We ran r²SCAN+U on Na3FeIn2O6 [C2/m] and found that its number of 2p electrons per oxygen atom in filled states is 5.1 and its band center ε_2p − E_VBM of occupied O states is -1.97 eV. When EuC2 [I4/mmm] is calculated with r2SCAN meta-GGA, the density of states at the Fermi level is 0.82 per eV per atom. When Ca4Al6O12(SO4) [I-4] is calculated with r²SCAN+SOC, the r2SCAN+SOC band gap is 5.13 eV. We ran r2SCAN meta-GGA on LaGd2Mg3Pd2Au [Amm2] and found that its ωp is 2.34 eV, its vF,rms is 2.62 ×10⁵ m/s, its product of resistivity and mean free path is 25.5 ×10⁻¹⁶ Ω m², its minimum plasma frequency is 2.07 eV, its highest plasma frequency ωp in any direction is 2.56 eV and its ρ × λ (best axis) is 23.0 ×10⁻¹⁶ Ω m². We ran r2SCAN meta-GGA on Sr3Al2NbO9 [P-3m1] and found that its dNN(Al–O) is 1.91 Å, its dNN(Nb–O) is 1.98 Å and its dNN(Sr–O) is 2.69 Å. When Li3CmAs2 [P-3m1] is calculated with r2SCAN meta-GGA, the calculated Eg (with SOC) is 0.00 eV. When Cs2Np2(PO4)F7 [P2_1/c] is calculated with r²SCAN+U, the number of 5p electrons per cesium atom in filled states is 5.9, the band center ε_5p − E_VBM of occupied Cs states is -6.37 eV, the number of 6d electrons per neptunium atom in filled states is 1.2, the band center ε_6d − E_VBM of occupied Np states is -4.59 eV, the number of 5f electrons per neptunium atom in filled states is 3.6 and the band center ε_5f − E_VBM of occupied Np states is -1.00 eV. When Mn2CoNi [P4/mmm] is calculated with r2SCAN meta-GGA, the maximum ρλ over the transport axes is 17.3 ×10⁻¹⁶ Ω m² and the charge-current spin polarization Pj is 87 %. When PdCu3 [I4/mmm] is calculated with r2SCAN meta-GGA, the dNN(Cu–Cu) is 2.58 Å and the dNN(Pd–Cu) is 2.58 Å. We ran r²SCAN shifted to the HSE06 gap on Ba3Sc2O6 [I4/mmm] and found that its direct absorption edge (α = 1 μm⁻¹) is 4.22 eV, its calculated absorption edge offset above Eg is 0.80 eV, its direct absorption edge (α = 10 μm⁻¹) is 5.62 eV, its optical absorption coefficient for vertical transitions at a wavelength of 589 nm is 0.00 per μm and its ideal solar cell efficiency for a 0.5 μm thick absorber with direct absorption only is 0.0 %. When Sc2MnSi2 [P4/mbm] is calculated with r2SCAN meta-GGA, the electric field gradient (EFG) Vzz at scandium nuclei is 0.66 ×10²¹ V/m², the EFG asymmetry parameter η at the Sc site is 0.94, the Sc quadrupolar coupling constant CQ (absolute value) is 3.53 MHz, the highest NQR transition frequency for Sc is 0.684 MHz, the electric field gradient (EFG) Vzz at manganese nuclei is 4.31 ×10²¹ V/m² and the EFG asymmetry parameter η at the Mn site is 0.00. We ran r²SCAN+rVV10 on C18H10Cl6N4 [C2/c] and found that its number of 3p electrons per chlorine atom in filled states is 5.1 and its band center ε_3p − E_VBM of occupied Cl states is -3.45 eV. We ran r²SCAN+rVV10 on C28H32NiP2S2 [P-1] and found that its energy above the convex hull is 132 meV atom⁻¹, its cohesive energy is 4.81 eV per atom and its mass per unit volume is 1.45 g/cc. When RbGdW2O8 [C2/c] is calculated with r2SCAN meta-GGA, the dNN(W–O) is 1.78 Å, the dNN(Gd–O) is 2.32 Å and the dNN(Rb–O) is 2.88 Å. When TaNb2Ru [P4/mmm] is calculated with r2SCAN meta-GGA, the width of the hyperbolic region is 0.00 eV and the interband ε2 averaged over 800–2500 nm is 56. When La2MgVO6 [P21/c] is calculated with r²SCAN+U, the number of 2p electrons per oxygen atom in filled states is 4.9 and the band center ε_2p − E_VBM of occupied O states is -3.41 eV. We ran r2SCAN meta-GGA on AcNp2O8 [C2/m] and found that its V/N is 16.1 Å^3/atom. We ran r2SCAN meta-GGA on Mg2Rh3Ga [Cmmm] and found that its density of states at the Fermi level is 0.34 per eV per atom. When C16H12BrNO [P-1] is calculated with r²SCAN+rVV10, the N quadrupolar coupling constant CQ (absolute value) is 2.35 MHz, the highest NQR transition frequency for N is 2.14 MHz, the electric field gradient (EFG) Vzz at bromine nuclei is 73.2 ×10²¹ V/m², the EFG asymmetry parameter η at the Br site is 0.09, the Br quadrupolar coupling constant CQ (absolute value) is 547 MHz and the highest NQR transition frequency for Br is 274 MHz. When Sc5ZrAu4 [P4/mmm] is calculated with r2SCAN meta-GGA, the electric field gradient (EFG) Vzz at zirconium nuclei is 3.89 ×10²¹ V/m², the EFG asymmetry parameter η at the Zr site is 0.00, the Zr quadrupolar coupling constant CQ (absolute value) is 16.5 MHz and the highest NQR transition frequency for Zr is 4.96 MHz. We ran r²SCAN+U on MgMnP4O12 [C2/c] and found that its largest sphere-integrated spin magnetisation is 4.22 μ_B, its avg. spin splitting (VBM − 1 eV to VBM) is 0.003 eV and its average spin splitting in the lowest 1 eV of unoccupied states is 0.010 eV. When Ca2ZnMoN4 [Pmn21] is calculated with r2SCAN meta-GGA, the electron effective mass along a is 1.3 m_e, the me*[001] is 3.7 m_e and the electron m* (∥ b) is 3.7 m_e. When Cs2CeSe2Cl2 [I4/mmm] is calculated with r²SCAN+rVV10 shifted to the HSE06 gap, the real part of the refractive index at 589 nm with the electric field perpendicular to c is 2.60 and the c-axis refractive index at 589 nm is 1.96. When PdVTe4 [Cm] is calculated with r²SCAN+rVV10 (remark: metallic, and in good metals electrons carry most of the heat), the Pugh's ratio B/G is 2.26, the longitudinal elastic wave velocity (vl) is 2.83 km s⁻¹, the speed of sound (transverse waves) is 1.49 km s⁻¹, the Debye-averaged speed of sound is 1.67 km s⁻¹, the T_Debye is 168 K and the glass limit of κ_lat is 0.37 W/(m K).